| Crystal | Symmetry | Method | Result | observed |
|---|---|---|---|---|
| NRu2SiSm | Cmcm | DFT-PBE | shear modulus 76 GPa; Young's modulus 202 GPa | - |
| Br2Cl4MnRe | C2 | r2SCAN with spin-orbit coupling in second variation | orbital moment of the most magnetic atom in r2SCAN 0.001 μB | - |
| ordered Rb0.5Na1.5O | P21/m | DFT-r2SCAN | density 3.31 g/cm³; energy above competing phases 73 meV/atom; cohesive energy 2.82 eV/atom | - |
| (C2H3N)2(Br2) | C2/m | r2SCAN+rVV10 | density 2.15 g/cm³; energy above competing phases 385 meV/atom; cohesive energy 4.11 eV/atom | - |
| FeS6Ta2 | Cm | DFT-HSE06 | computed least direct gap 2.09 eV | - |
| BMgSc | P-3m1 | DFT-r2SCAN | shear modulus 59 GPa; Young's modulus 140 GPa | - |
| K2FeF7 | I4/mmm | r2SCAN+U | energy of formation -2.32 eV per atom | - |
| Li3O4Os | P21/c | a learned potential, which relaxed it where DFT didn't | volume, as a learned potential alone relaxes it 8.57 Å³ per atom; formation energy, as a learned potential alone relaxes it -1.723 eV per atom; energy above rivals, as a learned potential alone relaxes it 60 meV per atom | - |
| ClF3Ti | I4/m | r2SCAN+rVV10 | density 2.76 g/cm³; energy above competing phases 11 meV/atom; cohesive energy 4.99 eV/atom | - |
| KCrAs2Se7 | C2 | DFT-r2SCAN | net moment 0.00 μB per atom | - |
| NaO3Sb | Fddd | DFT-r2SCAN | density 4.90 g/cm³; energy above competing phases 58 meV/atom; cohesive energy 4.16 eV/atom | NaO3Sb (R-3): density 4.8 g/cm³ (powder, commercial grade, about 95% pure) |
| dolomite-type B2BaO6Sn | - | r2SCANh | computed least direct gap 5.84 eV; computed band gap with spin-orbit coupling 5.59 eV; density 4.84 g/cm³; energy above competing phases -24 meV/atom | - |
| Fe2Na3NiO6 | C2/m | r2SCAN+U | volume 10.4 Å³ per atom | - |
| As4CdGa4S | R3m | DFT-r2SCAN | volume 23.2 Å³ per atom | - |
| AgLi3S2 | P42/mcm | DFT-r2SCAN | density 3.04 g/cm³; energy above competing phases 21 meV/atom; cohesive energy 3.40 eV/atom | - |
| AsI2Th2 | R-3m | r2SCAN+rVV10 | net moment 0.00 μB per atom | - |